{"compound": "Mn3B4", "space_group": "Immm, orthorhombic", "system": "(101) surface plane", "method": "r2SCAN", "surface energy γ [J/m^2]": 2.3}
{"compound": "ScMoO3", "space_group": "R3c, rhombohedral", "system": "(01-12) surface plane", "method": "r2SCAN+U", "surface energy γ [J/m^2]": 1.5}
{"compound": "CaCoN", "space_group": "P42/mmc", "system": "(102) surface", "method": "PBEsol", "surface energy γ [J/m^2]": 1.5}
{"compound": "Cs2RbK6P3", "space_group": "Pmmn, orthorhombic", "system": "(301) surface plane", "method": "r2SCAN", "surface energy γ [J/m^2]": 0.2}
{"compound": "vanadium ditelluride (VTe2)", "space_group": "Pnnm, orthorhombic", "system": "(210) surface plane", "method": "r2SCAN+rVV10", "remark": "may be polar", "surface energy γ [J/m^2]": 0.8}
{"compound": "ScPtZn2", "space_group": "Fm-3m", "system": "(221) surface", "method": "r2SCAN", "surface energy γ [J/m^2]": 1.6}
{"compound": "Mo3Mn", "space_group": "P4/mmm, tetragonal", "system": "(110) surface plane", "method": "r2SCAN", "surface energy γ [J/m^2]": 2.6}
{"compound": "V3W2C3", "space_group": "I4/mmm, tetragonal", "system": "(001) surface plane", "method": "PBEsol", "surface energy γ [J/m^2]": 2.1}
{"compound": "Mg3Be2(CN2)5", "space_group": "C2/m", "system": "(111) surface", "method": "r2SCAN", "remark": "perhaps lowered by a distortion", "surface energy γ [J/m^2]": 0.4}
{"compound": "Zr4V3CrAs4", "space_group": "Pm, monoclinic", "system": "(201) surface plane", "method": "r2SCAN", "surface energy γ [J/m^2]": 1.9}
{"compound": "TlCd5O(OH)6F5", "space_group": "P1, triclinic", "system": "(112) surface plane", "method": "r2SCAN+rVV10", "surface energy γ [J/m^2]": 0.7}
{"compound": "B2 TiTc", "system": "(111) surface plane", "method": "r2SCAN", "surface energy γ [J/m^2]": 2.9}
{"compound": "CsK2P", "space_group": "Fm-3m, cubic", "system": "(100) surface plane", "method": "r2SCAN", "surface energy γ [J/m^2]": 0.2}
{"compound": "MgAu", "space_group": "I41/amd, tetragonal", "system": "(112) surface plane", "method": "r2SCAN", "surface energy γ [J/m^2]": 0.9}
{"compound": "Ni3Pd11Sb2", "space_group": "Pmmn, orthorhombic", "system": "(001) surface plane", "method": "r2SCAN", "surface energy γ [J/m^2]": 1.3}
{"compound": "Ca3Pm3Tl2ON", "space_group": "P4mm, tetragonal", "system": "(001) surface plane", "method": "r2SCAN+rVV10", "surface energy γ [J/m^2]": 1.0}
{"compound": "CaNbO3", "space_group": "Pnma, orthorhombic", "system": "(112) surface plane", "method": "r2SCAN", "surface energy γ [J/m^2]": 1.4}
{"compound": "AlPO4", "space_group": "P4/m", "system": "(211) surface", "method": "r2SCAN", "surface energy γ [J/m^2]": 0.2}
{"compound": "In3Ti2S8", "space_group": "Imm2, orthorhombic", "system": "(110) surface plane", "method": "r2SCAN", "surface energy γ [J/m^2]": 0.2}
{"compound": "V2MoIn", "space_group": "Fm-3m, cubic", "system": "(100) surface plane", "method": "r2SCAN", "surface energy γ [J/m^2]": 2.1}
{"compound": "FeNi3Ge3As", "space_group": "Pm", "system": "(001) surface", "method": "r2SCAN", "surface energy γ [J/m^2]": 1.3}
{"compound": "NbV3Cr4Al4", "space_group": "P-3m1, trigonal", "system": "(11-20) surface plane", "method": "r2SCAN", "surface energy γ [J/m^2]": 2.1}
{"compound": "CaAlSi4N7", "space_group": "P63mc, hexagonal", "system": "(10-11) surface plane", "method": "r2SCAN", "surface energy γ [J/m^2]": 2.3}
{"compound": "ScTiMn4", "space_group": "R3m", "system": "(12-32) surface", "method": "r2SCAN", "surface energy γ [J/m^2]": 1.8}
{"compound": "La3Th9Sb13Te3", "space_group": "R3, rhombohedral", "system": "(10-10) surface plane", "method": "r2SCAN+rVV10", "surface energy γ [J/m^2]": 1.1}
{"compound": "PbGeAs2", "space_group": "I-42d, tetragonal", "system": "(310) surface plane", "method": "r2SCAN+rVV10", "remark": "perhaps lowered by a distortion", "surface energy γ [J/m^2]": 0.5}
{"compound": "CrRu4Ga2Al", "space_group": "I4/mmm, tetragonal", "system": "(100) surface plane", "method": "r2SCAN", "surface energy γ [J/m^2]": 2.2}
{"compound": "FeRu", "space_group": "P63/mmc, hexagonal", "system": "(0001) surface plane", "method": "r2SCAN", "surface energy γ [J/m^2]": 2.2}
{"compound": "Ta2Co3Ni", "space_group": "R-3m", "system": "(10-14) surface", "method": "r2SCAN", "surface energy γ [J/m^2]": 2.8}
{"compound": "Co6PdPt", "space_group": "Fm-3m, cubic", "system": "(331) surface plane", "method": "PBEsol", "surface energy γ [J/m^2]": 2.5}
{"compound": "NaCaNi2Ti8N12", "space_group": "C2/m, monoclinic", "system": "(100) surface plane", "method": "r2SCAN", "surface energy γ [J/m^2]": 0.8}
{"compound": "MnFe2B2", "space_group": "Cmmm", "system": "(041) surface", "method": "r2SCAN", "surface energy γ [J/m^2]": 2.7}